First-principles data

At the r2SCAN meta-GGA level, a neutral missing indium atom (site 2 of 6) in In6P5Sb (space group P1) (36-atom supercell, referenced to the pure elements) (remark: doubtful: it includes the strain energy of another functional's geometry) shows a formation energy E_f of 2.6 eV.

At the RPBE level, diamond cubic Si (space group Fd-3m) shows a calculated Eg^dir of 2.537 eV. Experimentally, it has a smallest direct gap of 3.4 eV (300 K).

At the GGA-PBEsol level, Ta3Ge4Si2 (space group C222) shows a volume per atom of 15 Å³/atom.

According to MACE-MPA-0 (machine-learned potential), the (100) surface of Pt3Se4Te2 (space group C2/m) (10.1 Å film) has a specific surface energy of 0.6 J m-2.